Computed values

According to r2SCAN meta-GGA, the (001) surface of Ti2Mo3Si3 [I4/m] has a γ$_{surf}$ of 2.24 J/m^2.
At the HSE06 hybrid DFT level, CdSiN$_2$ [Pna2$_1$] shows an n-type Fermi surface complexity factor N$_v$*K* from HSE06 of 1, a HSE06 electron effective mass along the lightest direction of 0.31 m_0, a largest principal electron effective mass (HSE06) of 0.40 m_0, a minimum same-k energy spacing from the lowest conduction band to the next near the conduction band minimum in HSE06 of 2.6 eV, an assured electron complexity factor (HSE06) of 1 and an assured m*$_{DOS}$,e (HSE06) of 0.34 m_0.